First-principles data

Crystal	Space group	Case	Functional	Remark	Result
4H-SiC with SiO2 films on its polar faces (model 4)	-	regular C-C bond with added 2 F (charge -2; 0.2 Å into the amorphous SiO2 from the interface at the Si face (0001) of 4H-SiC; nearest its centre are H at 0.6 Å, C at 1.2 Å and F at 1.4 Å) in a stack	PBEsol on HSE06 geometries	atoms' shifts narrowly missed their lab check; one small model of the interface; the passivant doesn't stay bonded at the defect	initial-state O 1s BE shift due to the defect for the atom with the lower of 2 distinct values 3.2 Å from its center -1.25 eV; initial-state O 1s BE shift due to the defect for the atom with the higher of 2 distinct values 3.2 Å from its center -1.01 eV; defect-induced initial-state Si 2p CLS of a single atom at 3.2 Å from the centre of the defect -0.81 eV; defect-induced ΔE_B(O 1s) (initial state, averaged over 2 atoms 3.4 Å from the defect center, lower of 2 distinct values there) -1.60 eV; initial-state O 1s BE shift due to the defect for the atom with the higher of 2 distinct values 3.4 Å from its center -1.49 eV; defect-induced initial-state C 1s CLS of a single atom at 3.4 Å from the centre of the defect -1.09 eV
the product complex of the gas-phase protolysis Sn(N(CH3)2)4 + HCOOH → Sn(N(CH3)2)3(HCOO) + HN(CH3)2	-	singlet	r²SCAN-D4//ωB97X-D3(BJ)	not checked against measurements	enthalpy at 298 K with respect to the infinitely separated reactants -122.9 kJ mol⁻¹
amorphous In-Ga-Zn-O (In:Ga:Zn = 2:3:1)	-	O atom (bonded to 1 In and 2 Ga at 1.85 to 2.21 Å), sample 8, generated by quenching, no defect introduced	LAK on r²SCAN geometries	such values missed their lab check; a learned potential made the glass	oxygen-17 quadrupolar coupling C_Q 3.84 MHz
Mn diffusion along the Cu(111)/O-terminated α-Al2O3(0001) coincidence interface	-	surface cell ratio 13:4, misorientation 13.9°, ε1 = -4.2% and ε2 = -4.2% in Al2O3	DFT-r2SCAN	this method missed its lab check; an idealized interface; metastable, as the host can rebuild around the defect	E_m of the Mn–vacancy complex on Cu sites, ∥ [-101] 1.36 eV; E_m of the Mn–vacancy complex on Cu sites, ∥ [1-21] 1.36 eV
clean CoSi2(111) with the surface stacking sequence Si/Co/Si	-	surface Si atom (bonded to 3 Co and 2 Si, and to I and Ti of the adsorbate; level with the adsorbate-free surface's top heavy atom; one of 2 alike) beside intact adsorbed TiI4, adsorbed at an areal density of 0.91/nm²	r²SCAN ΔSCF on r²SCAN+rVV10 geometries	its lab check passed, but had no case like this; partly dissociated, with a bond stretched by over 18%; at best metastable, as a reacted form is lower	Si 2p3/2 binding energy (referenced to the Fermi level, calibrated to one measured line) 99.12 eV; Si 2p3/2 binding energy shift relative to the substrate peak -0.27 eV; Si 2p3/2 XPS shift due to initial-state effects, measured from the substrate's own peak -0.12 eV; final-state (screening) contribution to the Si 2p3/2 binding energy shift from the substrate line -0.15 eV
nickel monosilicide	No. 62	Ru randomly substituted for Ni, c = 12.0/100 per lattice site, or 24% relative to Ni sites only	DFT-PBEsol	a cell changed shape, which a film might not allow	typical Ru–Ru nearest-neighbor distance 2.88 Å; typical separation of Ru from its nearest Ni neighbour 2.76 Å; typical separation of Ru from its nearest Si neighbour 2.33 Å; typical Ni–Ni nearest-neighbor distance 2.70 Å; typical separation of Ni from its nearest Si neighbour 2.29 Å; typical Si–Si nearest-neighbor distance 2.61 Å
monoclinic hafnium oxide	No. 14	Y substituting for Hf next to In substituting for Hf (Y_Hf–In_Hf), charge -1, spin 1/2, about C1 symmetry, nucleus: O with 2 Hf at 2.14 to 2.18 Å, 1 In at 2.19 Å and 1 Y at 2.32 Å, 2.47 Å from the atom with the most spin	r²SCAN on HSE06 geometries	this charge is never the stable one; the sign means little, as η is near 1	oxygen-17 quadrupole coupling constant (QCC) -1.91 MHz
hydroxylated α-Al2O3(0001) with 15.3 bridging OH/nm²	-	reaction O-H* + (O)2HfCl2* → (O)3HfCl* + HCl (later ligand exchange; following O-H* + HfCl4 → O-HfCl3* + HCl and then O-H* + O-HfCl3* → (O)2HfCl2* + HCl; the grafted Hf is bonded to two O and one OH of the surface), surface cell area 1.37 nm²	RPBE//r²SCAN+rVV10	not checked against measurements	reaction energy to infinitely separated products (best site among those sampled) 0.91 eV
NbOI2-structured monolayer HfOCl2	-	lowest form kept from a search in a 1×1 cell, on the polar form's lattice, space group Pmma	r²SCAN+rVV10	not checked against measurements; it has no polar well; only roughly relaxed, and may have returned to the polar or another known form	energy relative to the polar phase -26.00 meV per 8-atom cell; magnitude of the potential step across it 0.00 V; geometric thickness (between the outermost planes of atomic centers) 3.47 Å
O dangling bond (backed by one Si) with added H near the interface of SiO2 on Si(001) under 1.5% biaxial compression	-	distance from interface 1 into the amorphous SiO2: 5.4 Å	DFT-r2SCAN	one site in one model; shallow levels aren't counted; a lower structure may be missing	thermodynamically stable charge state across the entire band gap of Si 0.00 e
protolytic equilibrium [Pb(SO4)(H2O)3] ⇌ H⁺ + [Pb(SO4)(OH)(H2O)]⁻ + H2O in aqueous medium	-	ligand, in any protonation state: sulfate	PBE0-D3(BJ)/SMD//B3LYP-D4 with no outer waters and a literature proton hydration energy	the same calculation in ωB97M-V/SMD missed its lab check; the method's mean absolute error on like measurements is 4.1 log units	−log₁₀ K_a (T = 25 °C) 9.6
amorphous gallium-zinc oxide (1:1 Ga:Zn)	-	Ga atom (bonded to 4 O; 3.24 Å from the defect) at an O vacancy holding one H (charge +1; as H on metal; the missing O was bonded to 1 Ga and 2 Zn; nearest metals Zn at 2.0 Å, Ga at 2.1 Å, Zn at 2.3 Å, Ga at 2.9 Å and Ga at 3.2 Å)	DFT-r2SCAN	such values missed their lab check; a learned potential made the glass; the sign means little, as η is near 1	⁷¹Ga quadrupolar coupling constant C_Q -12.0 MHz; η_Q 0.92
OOH adsorbed on CO-precovered Ru(0001) with 9.8 CO per nm²	-	1.02 nm² surface supercell	r²SCAN+rVV10//rev-vdW-DF2	the same calculation in rev-vdW-DF2 missed its lab check on clean surfaces; an adsorbed state may be short-lived	E_form using H2O gas and H2 gas as references 2.62 eV
an extra Sn atom in amorphous Si4O5N2	-	charge 0, mean over cells	DFT-r2SCAN	not checked against measurements; a learned potential made the glass; a lower path may be missing	activation barrier for moving 10 Å from the ground-state site 3.53 eV
gaseous WF3Cl2	-	name: dichlorotrifluorotungsten	binary-encounter-Bethe (BEB) theory on G0W0 levels//ωB97X-D3(BJ)	not checked against measurements	maximum of the total ionization cross section σ_ion(E) for electron collisions 14.0 Å²; energy of the electron-impact ionisation cross-section maximum 88 eV
4H-silicon carbide	-	interstitial F next to Al substituting for Si (F_i–Al_Si), Si(h) site, total magnetization 1 μ_B (q = -1) and 0 μ_B (q = -2)	DD-r²SCAN	one charge is never the lowest (negative U); the pair isn't bound at some charges; such values missed their lab check	classical (Franck-Condon) emission energy for radiative electron capture at charge -1 1.05 eV; vertical photoionisation energy for hole release from charge state -1 2.45 eV
zinc-blende gallium arsenide	-	Os substituting for Ga (Os_Ga), charge 0, spin 1/2, about C3v symmetry, nucleus: As with 1 Os at 2.38 Å and 3 Ga at 2.46 to 2.49 Å, 2.38 Å from the atom with the most spin, mean of 3 alike	PBEsol on HSE06 geometries	sensitive to the k-mesh; rough, as it's sensitive to the k-mesh; the isotropic part lacks core polarization; in a test radical the isotropic part was over 25% off the all-electron value	⁷⁵As isotropic hyperfine coupling constant a_iso -4.92 MHz; ⁷⁵As anisotropic HFCC (A∥ − A_iso)/2 -2.69 MHz
the gas-phase oxygen transfer TaHCp2 + N2O → TaH(O)Cp2 + N2	-	-	ωB97X-D3(BJ)	-	Δ_rS(298 K, 1 bar) -3.2 J/(mol K); ΔZPE_rxn -1.3 kJ mol⁻¹
Pt-Al compound PtAl	No. 198	free-standing (100) nanofilm (thickness 4.88 nm), at 300 K, transport along the less conducting in-plane <100> axis, 40 atomic layers thick, two Al/Pt surfaces each cut 0.92 Å above the adjacent Al/Pt layer	PBEsol on rescaled r²SCAN geometries	not checked against measurements	ballistic conductance per unit width at E − E_F = -0.2 eV 20.0 G₀/nm; ballistic conductance per unit width at E − E_F = -0.1 eV 13.8 G₀/nm; ballistic conductance per unit width at E − E_F = +0.1 eV 9.91 G₀/nm; ballistic conductance per unit width at E − E_F = +0.2 eV 10.1 G₀/nm
monoclinic zirconia	No. 14	As substituting for O (As_O), 3-fold Zr-coordinated O site, mean distance 2.09 Å, total magnetic moment 1 μB for q = 0 and 0 μB for q = -1	HISS	it has rearranged away from the named sites; one charge is never the lowest (negative U); such values missed their lab check	classical (Franck-Condon) emission energy for radiative electron capture at charge 0 1.18 eV; vertical photoionisation energy for electron release from charge state -1 3.09 eV
amorphous indium-zinc oxide (1:3 In:Zn)	-	Zn atom (bonded to 4 O; 3.16 Å from the defect) at an O vacancy with one H 2.5 Å away (charge -1; as H on metal; the missing O was bonded to 1 In and 3 Zn; the metals nearest to the vacant site are Zn at 1.5 Å, Zn at 1.7 Å, In at 2.1 Å, Zn at 2.1 Å and Zn at 3.1 Å)	LAK on r²SCAN geometries	such values missed their lab check; a learned potential made the glass; it may ionize in a larger cell; metals trap two of the electrons, and in HSE06 such forms are almost never as stable as charge +1; the sign means little, as η is near 1	⁶⁷Zn quadrupole coupling constant (C_Q) 15.7 MHz
InAs (F-43m) with B replacing 1.56% of the In atoms (2.8×10²⁰ cm⁻³)	-	neutral dopants in a periodic supercell, lattice constants fixed at the undoped r2SCAN+rVV10 values, without SOC	LAK on r²SCAN geometries	not checked against measurements	impurity scattering potential for electrons (rms matrix element times cell volume) at q = 0.45 Å⁻¹ and 1.25 eV from the conduction band edge 230 eV Å³
amorphous In-Ga-Zn oxide (In:Ga:Zn = 2:1:1)	-	Ga atom (bonded to 4 O; 3.38 Å from the defect) at interstitial H (charge -1; as a hydroxyl; nearest metals Zn at 2.6 Å, Ga at 2.7 Å, In at 2.7 Å, In at 2.7 Å and Zn at 3.1 Å)	LAK on r²SCAN geometries	such values missed their lab check; a learned potential made the glass; it may ionize in a larger cell; metals trap two of the electrons, and in HSE06 such forms are almost never as stable as charge +1	⁷¹Ga quadrupolar coupling constant C_Q -24.8 MHz
amorphous indium-zinc oxide (2:1 In:Zn)	-	Zn atom (bonded to 4 O at 1.96 to 2.09 Å), sample 6, generated by quenching, no defect introduced	LAK on r²SCAN geometries	such values missed their lab check; a learned potential made the glass; the sign means little, as η is near 1	⁶⁷Zn quadrupole coupling constant (C_Q) -12.9 MHz
the aqueous cleavage of the Si-O bond of Si(CH3)2-O in the ring Si(CH3)2O(SiH2O) (a cluster model of a low-k organosilicate) by F⁻	-	3 further explicit waters, etchant at 1 mol/L, associative path	DLPNO-CCSD(T)/CBS//B3LYP-D4 plus ωB97M-V/SMD solvation	this method missed its lab check	ΔG_TS1 relative to the sum of the isolated reactants (Si–F bond making, T = 25 °C) 39.2 kJ mol⁻¹; ΔG_IM relative to the sum of the isolated reactants (adduct intermediate, T = 25 °C) 4.2 kJ mol⁻¹; ΔG of TS2 vs. separated reactants (Si–O cleavage, 25 °C) 8.1 kJ mol⁻¹; ΔG of the product complex vs. separated reactants (25 °C) -63.6 kJ mol⁻¹
bimolecular gas-phase addition step HCOOH + MoOCl4 → Mo(HCOO)(OH)Cl4	-	-	ωB97X-D3(BJ)	a species has a lower, rearranged form	Hirshfeld atomic charge q(Mo) in the product 0.84 e
clean Cu(111) surface	-	one impact of a neutral 50 eV Ar atom, incidence angle 30° from the surface normal, impact parameters 0.44 and 1.77 Å to two top-layer Cu atoms, slab at 0 K, depth measured from the topmost host atom, positive inward	r²SCAN molecular dynamics	one trajectory, not a mean	ΔE_pot at 130.2 fs 19.76 eV; ΔE_pot at 213.9 fs 13.22 eV
tetragonal (P42/nmc) HfO2 with K on 6.25% of the cation sites and compensating vacancies on 4.69% of the O sites	-	stress-free, one quasi-random Hf30K2O61 cell	DFT (LDA)	the same calculation in r2SCAN+rVV10 missed its lab check; the tetragonal cell is distorted, and is tetragonal only on average; the cell is held, and may deform if free	average clamped static dielectric constant 28.9; lowest principal clamped static permittivity ε^S 22.5; intermediate principal clamped static permittivity ε^S 24.6; highest principal static relative permittivity at constant strain 39.5
LaAlO3 in non-crystalline form	-	reaction Al-O + NH3 → Al-NH2 + H-O of one molecule with one Al-O bond, at one 1.81 Å bond picked as typical, with the attacked Al bonded to 4 O, and the leaving O to 2 Al and 2 La at angles of 94°, 97° and 158° to the bond, at the transition state	r²SCAN+rVV10	a learned potential made the glass; other bonds change too; the attacked bond doesn't fully break	leaving-group distance d(Al–O_lg) at the attacked Al 1.87 Å; distance between the attacked Al and the N of the molecule 2.42 Å; r(N_mol···H_transferred) 2.12 Å; internuclear distance r from the migrating H to the leaving-group O 0.97 Å
gaseous GeCl(NH2)3	-	-	ωB97X-D3(BJ)	-	magnitude of the dipole moment 0.41 D
Si(110) slab with H atoms on the remaining surface sites	-	band of the umbrella of CH3 bonded to Si (one mode per cell) at the reacting site after the step Ga(CH3)3(g) → Ga(CH3)2* + CH3* (at two bonded surface atoms (bare Si and bare Si)), 1.3 nm² supercell	DFT-PBEsol	not checked against measurements; the product may have lower forms; rough, from few k-points	IR intensity per cell summed over both in-plane directions 3.0 km/mol
Ni-Al compound Ni2Al3	No. 164	Ta substituting for Ni (Ta_Ni)	DFT-r2SCAN	-	Ta Bader charge -1.34 e; Ta magnetic moment 0 μ_B; trace of the relaxation volume tensor 16.4 Å^3; closest Ta-Al contact 2.54 Å; closest Ta-Ni contact 2.62 Å